DFT results

Q: What does r2SCAN+rVV10 give for the removal of one surface atom as GaF3(g) on (10-10) surface of GaN, capped with one F per top-layer Ga and one H per top-layer N, after removal of 4.1 N per nm² with 3 F put in place of each (in-plane supercell area: 0.99 nm2) (remark: not checked against measurements; an upper bound)?
A: The lowest-energy removal cost among the sites examined, any ligands taken off the surface is 2.44 eV.

Task: estimate the TASK result for a complex of one arsenic vacancy and 2 hydrogen atoms near the interface of Al2O3 on the cation-terminated In0.5Ga0.5As(001) surface (depth 2.0 Å in In0.5Ga0.5As from interface 1, upper cation-terminated In0.5Ga0.5As(001)/Al2O3 interface) (remark: one site in one model; includes a wider rearrangement of the stack; the same calculation in HSE06 missed its lab check).
Answer: energy of the +1/-1 transition level relative to the valence-band edge of In0.5Ga0.5As 0.49 eV

Task: estimate the LAK on r2SCAN geometries result for a Ga atom (bonded to 4 O; 2.63 Å from the defect) at interstitial H (charge -1; as a hydroxyl; nearest metals Ga at 2.5 Å, Ga at 2.6 Å, Ga at 2.6 Å, In at 2.8 Å and In at 2.8 Å) in amorphous In-Ga-Zn-O (In:Ga:Zn = 3:2:1) (remark: such values missed their lab check; a learned potential made the glass; it may ionize in a larger cell; metals trap two of the electrons, and in HSE06 such forms are almost never as stable as charge +1; includes a lasting rearrangement of the glass).
Answer: ⁷¹Ga quadrupole coupling C_Q (eQV_zz/h) -18.5 MHz

Q: What does optB88-vdW//rev-vdW-DF2 give for CH3O* dissociation to CH3* and O* on Mo/Si-terminated t-MoSi2(110) (remark: not checked against measurements)?
A: The surface reaction energy ΔE, each adsorbate in its own cell is -0.78 eV.

Q: What does r2SCAN+rVV10 give for a supported Co5 cluster on SiO2(101) in the α-cristobalite phase (NH2 density 4.9 nm⁻²) (energetically best mounded or standing shape) (remark: may include a change of the surface itself; the surface is metastable, as it has a lower form)?
A: The minimum Co-Co interatomic distance in the cluster is 2.27 Å, the nearest-neighbor distance to a surface N atom is 2.06 Å, the net Bader charge of the cluster is -0.06 e, the net spin magnetisation of the cluster by Hirshfeld partitioning is 10.8 Bohr magnetons and the binding energy of the cluster to the surface, relative to the free cluster in the same frozen geometry (positive if bound) is 2.25 eV.

Q: What does LDA give for a bilayer of PtSSe (Se-Pt-S from the bottom) on PtSe2 in AbC AcB stacking (sites lettered from the bottom, anions in capitals, strained to a common lattice) (remark: not checked against measurements)?
A: The vacuum-aligned VBM (upper-side vacuum) is -5.838 eV and the CBM vs. vacuum (top surface) is -5.258 eV.

Q: What does r2SCAN+rVV10//rev-vdW-DF2 give for the reaction Ru(dmpd)2* → Ru(dmpd)* + dmpd* on Ru(0001) (dmpd: 2,4-dimethylpentadienyl) (remark: the same calculation in rev-vdW-DF2 missed its lab check; the path may rise further; only an estimate, as no saddle converged)?
A: The energy barrier for the surface reaction from the adsorbed initial state is 0.32 eV and the transition-state level on the energy profile, with the gas-phase reactant as zero is -1.64 eV.

Task: estimate the r²SCAN result for an In atom (with a share of the trapped electrons; neighbours O at 2.10, 2.21, 2.23 and 2.56 Å; nearest metal Zn at 2.57 Å; 2.73 Å from the defect) at interstitial H (charge -1; as a hydroxyl; nearest metals Zn at 2.4 Å, Zn at 2.4 Å, Zn at 2.4 Å, Ga at 2.6 Å and In at 2.7 Å) in amorphous In-Ga-Zn-O (In:Ga:Zn = 1:3:2) (remark: not checked against measurements; a learned potential made the glass; metals trap two of the electrons, and in HSE06 such forms are almost never as stable as charge +1; includes a lasting rearrangement of the glass; without the cell's charged background, about 0.2 eV higher per unit of positive charge; with the core hole its sign may differ).
Answer: initial-state indium 1s core-electron binding energy minus its mean value in the film without defects -0.31 eV and initial-state In 1s core-level binding energy shift relative to the same atom in the defect-free structure -0.15 eV

Task: estimate the DD-RSH-CAM result for a Fe_i center in MgZn7Se8 (No. 216) (ordered phase of the alloy).
Answer: r_min(Fe–Se), charge state q = +2 2.47 Å and r_min(Fe–Se), charge state q = +1 2.40 Å

Q: What does PBEsol give for the band of the O-H stretch of hydrogen-bonded OH bonded to two Al (the higher in wavenumber of 2 such; 3 modes per cell) at the reacting site after the step O-H* + Si(nPr)Cl3 → O-Si(nPr)Cl2* + HCl on hydroxylated α-Al2O3(0001) with a bridging OH density of 15.3 nm⁻² (slab model with a cell area of 1.4 nm²) (remark: not checked against measurements; the product may have lower forms; rough, from few k-points)?
A: The IR intensity per cell summed over both in-plane directions is 1100 km/mol.

Q: What does DD-r2SCAN give for the (As_Si + S_Si) complex in diamond cubic silicon (lowest-energy structure taken separately for each charge)?
A: The (0/+) thermodynamic transition level above the valence band edge is 0.96 eV, the pressure dependence of the (+1/0) level above E_V, d(E_T − E_V)/dP is -8 meV/GPa and the rate of change with pressure of E_C − E_T for the (+1/0) level is -9 meV/GPa.

Task: estimate the RPBE result for Zn at the Mo(110)/TaN(0001) coincidence interface with Ta-terminated WC-type TaN (A = 1.05 nm² per solute, coincidence lattice of 15:14 surface meshes, azimuthal rotation 0.4°, TaN strained by 1.4% and -0.7%) (remark: the same calculation in r2SCAN missed its lab check; an idealized interface, with no sites tried inside the TaN).
Answer: Rice-Wang ΔW_sep per solute, solute retained on the cleaved TaN surface (< 0 embrittling) -0.98 eV

Q: What does r2SCAN+rVV10 give for H_1 on Mg(0001)?
A: The nearest-neighbour distance to Mg at the saddle point for the most facile hop is 1.89 Å, the height above the topmost atom of the clean surface at the saddle point of the lowest-barrier hop is 1.00 Å and the Hirshfeld spin moment (absolute value) of the diffusing adatom at the top of the lowest hopping barrier is 0.00 Bohr magnetons.

Task: estimate the PBEsol ΔSCF on r2SCAN+rVV10 geometries result for a surface Hf atom (bonded to 6 O, and to Cl of the adsorbate; 3.1 Å below the adsorbate-free surface's top heavy atom) beside intact adsorbed InCl3 on amorphous HfO2 with 6.7 OH per nm² (coverage 0.84 per nm²) (remark: its lab check passed, but had no case like this; one small patch, and a learned potential made the glass; its calibration, in a metal, may not carry over; less sure for a transition metal in a compound).
Answer: Hf 4f7/2 core ionization energy (relative to the vacuum level of the surface with no adsorbate, calibrated using one experimental peak) 20.78 eV

Task: estimate the ωB97M-V/C-PCM//B3LYP-D4 result for the aqueous oxidation of the Si-Ge bond of SiH(GeH3)2-GeH3 (a cluster model of SiGe) by H2SO5 (3 further explicit waters, etchant at 1 mol/L, its parts already together, one-step oxidation) (remark: this method missed its lab check).
Answer: free energy of the pre-reaction complex with respect to the isolated reactants at 25 °C 38.2 kJ/mol, free-energy barrier relative to infinitely separated reactants, Si-O forms, Ge-O forms, Si-Ge breaks, O-O breaks, 2 H transfers, 25 °C 163.6 kJ/mol and ΔG of the product complex vs. separated reactants (25 °C) -378.0 kJ/mol

Q: What does harmonic transition-state theory on r2SCAN+rVV10//rev-vdW-DF2 give for the reaction ScCp3* → Sc(cyclo[CCHCHCHCH])Cp2* + H* on Sc/Si-terminated ScSi(010) (axes c < a < b) (remark: the same calculation in rev-vdW-DF2 missed its lab check on barriers; an adsorbate's ring lies on the surface, and has nearly left its metal)?
A: The log10 of the forward rate constant in s⁻¹ at 200 °C is 9.9, the log10 of the forward rate constant in s⁻¹ at 300 °C is 10.4, the log10 of the forward rate constant in s⁻¹ at 400 °C is 10.8 and the log10 of the backward rate constant in site⁻¹ s⁻¹ at 300 °C and unit coverages is 2.3.

Task: estimate the HSE06 on r2SCAN geometries result for an O atom (bonded to 1 In and 2 Ga; 2.98 Å from the defect) at an O vacancy holding two H (charge +2; as one H on metal and a hydroxyl; the missing O was bonded to 3 Ga; nearest metals Ga at 1.8 Å, Ga at 2.1 Å, Ga at 2.1 Å, Ga at 3.1 Å and Ga at 3.6 Å) in amorphous oxide of In and Ga in the atomic ratio 1:5 (remark: such values missed their lab check; a learned potential made the glass).
Answer: ¹⁷O quadrupole coupling constant (C_Q) 6.80 MHz

Q: What does PBE0-D3(BJ)//ωB97X-D3(BJ) give for gaseous B(NH3) (name: ammineboron) (remark: not checked against measurements; the neutral has a lower form; this method's vertical and adiabatic electronic energies are in an impossible order, so at least one is poor)?
A: The adiabatic electron affinity (optimised anion fragmented but still loosely held together) is 3.45 eV.

Task: estimate the r2SCAN+rVV10 result for a slab of hexagonal wurtzite ZnO(0001) in contact on both sides with the Mo-terminated surface of short-circuited MoN(0001) electrodes (8 cation planes thick, NiAs-type MoN strained to fit the film, single domain) (remark: not checked against measurements; an interface reacted; a band edge is near the Fermi level in r2SCAN+rVV10, so carriers may spill into the film).
Answer: P_⊥ (E = 0, mid-film structure, vs. layered hexagonal) 84.6 μC/cm² and electric flux density D at mid-thickness of the film 84.0 μC/cm²

Q: What does r²SCAN give for the recoil ejection of H from the surface of germanium (100) (clean p(2×2) asymmetric-dimer starting surface, HF uptake 1.6 nm⁻²) (primary knock-on atom H, 0.15 Å deeper than the outermost atom, 1 H–Ge bond to the slab, directed along the normal toward vacuum, 1.28 nm² cell, 0 K) (remark: on a coarse k-mesh that may miss the band edges)?
A: The calculated initial band gap of the slab (before the kick) is 0.79 eV.

Task: estimate the r2SCAN+rVV10 result for the band of the antisymmetric Mo-O stretch of O bonded to Mo (one mode per cell) at the reacting site before the step O-H* + O-MoO2Cl* → (O)2MoO2* + HCl (earlier: MoO2Cl2 binds at O-H and loses Cl as HCl) on a-InGaZnO4 surface at a coverage of 6.9 OH/nm² (slab model with a cell area of 1.2 nm²) (remark: not checked against measurements; one small patch, and a learned potential made the glass).
Answer: out-of-plane IR intensity per cell 37 km/mol

Task: estimate the LAK on r2SCAN geometries result for an In atom (bonded to 5 O at 2.05 to 2.32 Å) in amorphous oxide of In and Zn in the atomic ratio 1:1 (pristine structure from quench run 6) (remark: such values missed their lab check, which had only other elements; a learned potential made the glass).
Answer: C_Q(¹¹⁵In) 241 MHz

Q: What does ωB97M-V/SMD//B3LYP-D4 give for Ga-As bond oxidation in an aqueous medium with Br2 as the oxidizing agent (GaAs represented by a GaCl2(H2O)-AsH2 cluster) (explicit solvation by 3 extra waters, 1 molar etchant, oxidation in more than one elementary step) (remark: this method missed its lab check; the metal has fewer neighbors than in many solids, so may react far more easily than its film; the metal may hold too few waters; ωB97M-V's barriers on metals are below measured ones)?
A: The overall free-energy barrier ΔG‡ (25 °C, largest climb from the reactants or any earlier minimum) is 9.4 kJ/mol and the log10 of the Eyring rate constant per bond (s⁻¹) at 25 °C and 1 M etchant is 11.1.

Task: estimate the optB86b-vdW on r2SCAN geometries result for Ge impurity in molybdenum monocarbide (No. 187) (rich limits from the elemental reference phases or the onset of spontaneous vacancy formation, neglecting secondary compound phases) (remark: not checked against measurements).
Answer: equilibrium interstitial diffusion activation energy Q in the Mo-rich limit, measured from its lowest-energy site 5.24 eV and equilibrium interstitial diffusion activation energy Q in the C-rich limit, measured from its lowest-energy site 4.79 eV

Q: What does RPBE give for a single W adatom on Os(0001) (remark: the same calculation in r2SCAN+rVV10 missed its lab check on barriers)?
A: The hopping diffusion barrier E_hop along the lowest-barrier direction is 0.674 eV.

Task: estimate the r2SCAN+rVV10 result for a regular Sn-Al bond near the interface of amorphous Al2O3 on SnO(001) (0.7 angstroms inside the SnO from interface 1, at a site with 1 Al and 4 O bonds) (remark: one site in one model; shallow levels aren't counted).
Answer: charge state stable throughout the band gap of SnO 0.00 e

Q: What does PBEsol (partly with r2SCAN force constants) + T-matrix and Boltzmann transport give for a La_Sn center in rutile stannic oxide (defect charge -1, conc. 1E20 cm-3, w/o free-carrier scattering, directional avg.) (remark: the same calculation in r2SCAN missed its lab check on dopants that give free carriers; the defect's scattering is probably a little low)?
A: The κ_L (300 K, defect IFC perturbation only) is 26.1 W/(m·K).

Task: estimate the optB88-vdW//rev-vdW-DF2 result for the surface reaction Rh(acac)(CO)2* → Rh(CH3C(O)CHC(CH2)O)(CO)2* + H* on the Rh(211) surface carrying 5.6 preadsorbed CH3 per square nanometre (1.78 nm² cell, acac: acetylacetonate) (remark: the same calculation in rev-vdW-DF2 missed its lab check on clean surfaces' barriers; it binds differently on the clean surface).
Answer: E_TS(covered) − E_TS(clean), both relative to the gas phase 1.69 eV

Q: What does r²SCAN give for gallium antimonide (No. 216) (hydrostatic tensile loading)?
A: The hydrostatic stress σ_h (tension positive) at 0.8% average linear strain is 1.20 GPa, the hydrostatic stress σ_h (tension positive) at 2% average linear strain is 2.72 GPa, the hydrostatic stress σ_h (tension positive) at 4% average linear strain is 4.72 GPa, the hydrostatic stress σ_h (tension positive) at 6% average linear strain is 6.12 GPa, the hydrostatic stress σ_h (tension positive) at 8% average linear strain is 7.03 GPa and the hydrostatic stress σ_h (tension positive) at 10% average linear strain is 7.61 GPa.

Q: What does LAK on r2SCAN geometries give for an H atom (neighbours Ga at 1.54 Å (which has 4 O), Ga at 2.07 Å (3 O); nearest O at 2.55 and 2.64 Å) at an O vacancy holding one H (charge -1; as H on metal; the missing O was bonded to 3 Ga; nearest metals Ga at 1.6 Å, Ga at 1.7 Å, Ga at 2.2 Å, Ga at 3.2 Å and Ga at 3.3 Å) in amorphous oxide of Ga and Zn in the atomic ratio 5:1 (remark: such values missed their lab check, which had only other elements; a learned potential made the glass; metals trap two of the electrons)?
A: The NQCC C_Q for ²H is 0.092 MHz and the asymmetry parameter of the nuclear quadrupole interaction is 0.12.

Task: estimate the r²SCAN result for a substrate-free layer, 3.05 nm thick, parallel to the (10-10) plane of tantalum mononitride (No. 187) ([1-210] transport at 300 K, 24 atomic planes, top and bottom surfaces differ, upper one terminated by Ta) (remark: not checked against measurements).
Answer: ballistic electrical conductance per unit transverse length 10.4 G₀/nm, G_ballistic/A 0.265 ×10¹⁵ S/m², ballistic conductance per unit area relative to bulk 7.40 and conductivity relative to bulk at the same constant relaxation time 7.54

Task: estimate the HSE06 on r2SCAN geometries result for an In atom (bonded to 5 O; to 6 O without the defect; 3.64 Å from the defect) at an O vacancy (charge 0; the missing O was bonded to 1 In and 2 Ga; nearest metals Ga at 1.7 Å, In at 1.8 Å, Ga at 2.4 Å, Ga at 3.4 Å and Ga at 3.4 Å) in amorphous oxide of In and Ga in the atomic ratio 1:2 (remark: such values missed their lab check, which had only other elements; a learned potential made the glass; it may ionize in a larger cell).
Answer: C_Q(¹¹⁵In) 244 MHz